Simulation summary

We ran r2SCAN-D4//ωB97X-D3(BJ) on dissociative electron attachment to gas-phase NiF3 yielding F⁻ and NiF2 (remark: not checked against measurements) and found that its thermodynamic threshold (T = 0 K) is -0.78 eV. We ran transition-state theory on ωB97M-V//r2SCAN+rVV10 on the reaction N-H* + Ru(EtCp)2 → N-Ru(EtCp)* + EtCpH (Ru(EtCp)2 = bis(ethylcyclopentadienyl)ruthenium) at a full inhibitor layer of benzotriazole (bound by benzotriazole + NH2* → C6H4N3* + NH3; 3.4 per nm²), less one molecule per cell, on NH2/NH-terminated amorphous Si3N4 (4.3 NH2/nm², 4.3 NH/nm²) (at a gas pressure of 10 Pa, in a 1.16 nm² simulation cell) (remark: not checked against measurements; its edge-sharing tetrahedra may be unusually reactive; one patch of a glass that a learned potential made; the slab has a lower form; with estimated vibrations) and found that its Arrhenius parameter Ea for the rate constant from the adsorbed state at 250 °C is 3.24 eV, its log10 k_fwd (k_fwd in s⁻¹, adsorbed reactant) at 250 °C is -18.3, its log10(k_−1/s⁻¹) for the reverse step at 250 °C is 4.3, its −kB d ln k_des/d(1/T) of the gaseous product at 250 °C is 0.73 eV, its log10 k_des (k_des in s⁻¹) for the gaseous product at 250 °C is 11.4 and its log10 of the probability of reaction per gas-surface collision at 250 °C is -24.7. We ran ωB97M-V//ωB97X-D3(BJ) on dissociative electron attachment to gas-phase WHCl4 yielding H⁻ and WCl4 (remark: not checked against measurements) and found that its thermodynamic threshold (T = 0 K) is 1.06 eV. We ran ωB97M-V//PBE0-D3(BJ) on the gas-phase reaction RuH2(PF3)4 → Ru(PF3)4 + H2 (remark: not checked against measurements) and found that its reaction enthalpy ΔHr at T = 298 K is 165.1 kJ/mol, its G(products) − G(reactants) at 298 K and 1 bar is 131 kJ/mol, its G(products) − G(reactants) at 500 K and 1 bar is 108 kJ/mol and its G(products) − G(reactants) at 700 K and 1 bar is 84 kJ/mol. When an added Sr atom in a-Al2O3 (in the 0 charge state, mean over the most stable site of each cell) is calculated with r2SCAN meta-GGA (remark: a learned potential made the glass; charge or spin leaves the guest in some cells), the Bader charge of Sr is 1.60 e and the net spin magnetization is 0 Bohr magnetons. We ran harmonic transition-state theory on optB88-vdW//rev-vdW-DF2 on SiCl2F* → SiCl2* + F* on Co/Si-terminated CoSi(100) (remark: the same calculation in rev-vdW-DF2 missed its lab check on barriers) and found that its lg(k_fwd/s⁻¹) at 200 °C is 7.3, its lg(k_fwd/s⁻¹) at 300 °C is 8.5, its lg(k_fwd/s⁻¹) at 400 °C is 9.3 and its log10 of the reverse reaction rate per site in s⁻¹ at unit coverages and 300 °C is 13.1. When the gas-phase ligand substitution of NbCl5 with SiH3N(CH3)2, giving Nb(N(CH3)2)Cl4 and releasing SiH3Cl is calculated with ωB97M-V//ωB97X-D3(BJ) (remark: not checked against measurements), the enthalpy of the singlet transition state relative to the separated reactants at 298 K is 11.0 kJ/mol. We ran HSE06 on r2SCAN geometries on an O atom (bonded to 2 Ga and 1 Zn; 3.84 Å from the defect) at an O vacancy (charge 0; the missing O was bonded to 1 In, 1 Ga and 1 Zn; nearest metals In at 1.7 Å, Ga at 1.7 Å, Zn at 2.4 Å, Ga at 3.0 Å and Zn at 3.7 Å) in a-InGaZnO4 (low density, 4.75 g/cc) (remark: such values missed their lab check; a learned potential made the glass) and found that its ¹⁷O NMR quadrupolar coupling parameter C_Q is 5.00 MHz. When an O atom (bonded to 2 In, 1 Ga and 1 Zn; 2.72 Å from the defect) at an O vacancy (charge 0; the missing O was bonded to 1 In, 1 Ga and 1 Zn; nearest metals Ga at 1.4 Å, In at 1.8 Å, Zn at 2.5 Å, In at 3.5 Å and In at 3.5 Å) in amorphous In-Ga-Zn-O (In:Ga:Zn = 1:1:4) is calculated with HSE06 on r2SCAN geometries (remark: such values missed their lab check; a learned potential made the glass), the ¹⁷O NMR quadrupolar coupling parameter C_Q is 2.55 MHz. When the dissociation of adsorbed CH2C(CH)CH2 into adsorbed CH2CCH2 and CH on the Si-terminated (112) surface of tetragonal WSi2 is calculated with r2SCAN+rVV10//rev-vdW-DF2 (remark: the same calculation in rev-vdW-DF2 missed its lab check; the barrier may be too low, as DFT didn't follow the whole path), the activation energy from the adsorbed reactant is 1.49 eV. When the reaction CH3N(CH2)CH2CH(CH3)O* → CH3N(CH)CH2CH(CH3)O* + H* on Ni(111) is calculated with rev-vdW-DF2 (remark: this method missed its lab check), the activation energy from the adsorbed reactant is 0.62 eV. We ran r2SCAN meta-GGA on an O atom (bonded to 1 Ga and 2 Zn; 3.24 Å from the defect) at an O vacancy holding one H (charge +1; as H on metal; the missing O was bonded to 1 In, 1 Ga and 1 Zn; nearest metals Ga at 1.8 Å, In at 2.3 Å, Zn at 2.6 Å, Ga at 3.3 Å and Zn at 3.5 Å) in amorphous In-Ga-Zn oxide (In:Ga:Zn = 2:1:1) (remark: such values missed their lab check; a learned potential made the glass) and found that its ¹⁷O NMR quadrupolar coupling parameter C_Q is 4.36 MHz and its ηQ is 0.65. We ran rev-vdW-DF2//r2SCAN+rVV10 on the reaction O-H* + W(NtBu)2(NMe2)2 → O-W(NtBu)2(NMe2)* + HNMe2 (first ligand exchange) on hydroxylated α-Al2O3(0001) surface (15.3 bridging OH nm⁻²) (1.37 nm² supercell) (remark: r2SCAN+rVV10 missed its lab check on barriers; a lower path may exist) and found that its Ea from the adsorbed state is 0.75 eV and its ΔETS with reactants at infinite separation as reference is -0.08 eV. When an O vacancy near the interface of amorphous HfO2 on amorphous SiO2 (2.7 Å into the amorphous HfO2 from interface 1, at a site bonded to 3 Hf) is calculated with HISS (remark: one site in one model; shallow levels aren't counted; includes a wider rearrangement of the stack; a lower structure may be missing), the stable defect charge at EF − EV = 0, with EV that of a-HfO2 is 2 e and the defect charge state with the Fermi level at the conduction band edge of amorphous HfO2 is 0.00 e. We ran r2SCAN meta-GGA on S on Si's site next to interstitial C in diamond cubic Si (Fd-3m) (net spin 1 μB at charge +1 and 0 μB at charge 0) (remark: the same atoms are lower as another defect; one charge would lose its carrier to a band) and found that its generalised configuration coordinate offset ΔQ between the +1 and 0 charge states is 0.86 amu^½ Å and its peak atomic displacement for the +1/0 charge-state pair is 0.07 Å. When the Y–Ir pair (neutral atoms, isolated) (energy: CM frame, scattering: classical, potential: repulsive part, state: lowest found) is calculated with scalar-relativistic Hartree-Fock (remark: not checked against measurements), the momentum transfer cross-section σmt at a collision energy of 100 eV is 4.88 Å², the momentum transfer cross-section σmt at a collision energy of 300 eV is 3.28 Å², the momentum transfer cross-section σmt at a collision energy of 1000 eV is 1.93 Å² and the momentum transfer cross-section σmt at a collision energy of 3000 eV is 1.07 Å². When dichlorobis(cyclopentadienyl)hafnium adsorbed on a full inhibitor layer of acetylacetone (enol) (bound by Hacac + OH* → C5H7O2* + H2O; 3.3 per nm²), less one molecule per cell, on amorphous HfO2 with 6.7×10¹⁴ OH/cm² (at a gas pressure of 10 Pa, in a 1.19 nm² simulation cell) is calculated with transition-state theory on HSE06-D3(BJ)//r2SCAN+rVV10 (remark: not checked against measurements; one patch of a glass that a learned potential made; with estimated vibrations), the log10 of the equilibrium fractional coverage by the intact molecule at 250 °C, ignoring reactions is -7.3. We ran HSE06-D3(BJ)//r2SCAN+rVV10 on the reaction NH2* + H* → NH* + H2(g) (elimination from an adsorbed fragment; the group's H leaves with the other site's H) at two neighbouring top atoms (In-NH2 and In-H) on InN(0001) with H background coverage around the reaction site (H on 3 of every 4 surface atoms, 1.30 nm² slab cell) (remark: not checked against measurements; the surface rearranged as it relaxed) and found that its E_act is 1.91 eV and its reverse barrier height with respect to the products in their adsorbed state is 0.63 eV. We ran RPBE on Sn at an Co lattice site, (0001)⟨11-20⟩ edge dislocation, in Co (P6_3/mmc) (Burgers vector b = 1/3⟨11-20⟩, dislocation line ∥ ⟨1-100⟩, glide plane (0001), defect spacing along the line 8.7 Å) and found that its distance between Sn and its closest neighboring atom at the core is 2.56 Å, its Loewdin partial charge of the tin atom at the dislocation core is -0.72 e, its Hirshfeld moment on the Sn atom at the dislocation core is 0.10 Bohr magnetons, its distance of the lowest-energy site from the dislocation core centre is 3.1 Å and its excess Voronoi volume of the lowest-energy site, evaluated in the undecorated dislocation core is 6.3 %. We ran r2SCAN+rVV10 on the reaction H* + H* → H2(g) (recombinative desorption) at two neighbouring top atoms (Ga-H and Ga-H) on H-covered GaN(0001), with one Si atom in the nearest like top site that isn't bonded to the site (H on 3 of every 4 surface atoms, 1.05 nm² slab cell) and found that its change in activation barrier due to zero-point energy is -0.04 eV. When the reaction Ru(acac)3* → Ru(CH3C(O)CHC(CH2)O)(acac)2* + H* on Ru(0001) (acac: acetylacetonate) is calculated with harmonic transition-state theory on optB88-vdW//rev-vdW-DF2 (remark: the same calculation in rev-vdW-DF2 missed its lab check on barriers; close to its periodic image, so may depend on the cell's size), the log10 of the reverse reaction rate per site in s⁻¹ at unit coverages and 300 °C is -2.8. When gaseous AlMe(O2CH) (name: (formato)(methyl)aluminium) is calculated with binary-encounter-Bethe (BEB) theory on Hartree-Fock orbitals with an ωB97M-V threshold (remark: not checked against measurements), the electron-impact total ionization cross section (TICS) at 8 eV is 0.179 Å², the electron-impact total ionization cross section (TICS) at 10 eV is 0.616 Å², the electron-impact total ionization cross section (TICS) at 12 eV is 1.01 Å², the electron-impact total ionization cross section (TICS) at 15 eV is 1.82 Å², the electron-impact total ionization cross section (TICS) at 20 eV is 3.80 Å² and the electron-impact total ionization cross section (TICS) at 30 eV is 6.86 Å². We ran rev-vdW-DF2//r2SCAN+rVV10 on the reaction Li* + F* + SiBr4(g) → Li vacancy + LiBr(g) + SiFBr3(g) at a top Li atom (originally bonded to 5 F) on LiF (100) (1.18 nm² supercell) (remark: r2SCAN+rVV10 missed its lab check on which materials etch) and found that its overall reaction energy, normalised to the number of atoms removed is 2.93 eV. When the reaction O-H* + HfCl4 → O-HfCl3* + HCl at a full inhibitor layer of acetylacetone (enol) (bound by Hacac + OH* → C5H7O2* + H2O; 2.5 per nm²), less one molecule per cell, on disordered RuO2 on Ru(0001) with an OH density of 3.8 nm⁻² (ruthenium native-oxide model) (at a gas pressure of 10 Pa, in a 1.57 nm² simulation cell) is calculated with transition-state theory on optB88-vdW//r2SCAN+rVV10 (remark: not checked against measurements; an unconfirmed saddle; its electronic state is in doubt; one patch of a glass that a learned potential made; with estimated vibrations), the Arrhenius parameter Ea for the rate constant from the adsorbed state at 250 °C is 0.14 eV, the log10 k_fwd (k_fwd in s⁻¹, adsorbed reactant) at 250 °C is 11.8 and the log10 of the probability of reaction per gas-surface collision at 250 °C is 0.0.